1. IrPt5GeSi5 (Pm): PET-OMat-S (machine-learned potential) compression modulus 175 GPa
2. ordered Ta0.5Nb0.5C (Pmm2): MACE-MPA-0 (machine-learned potential) compression modulus 316 GPa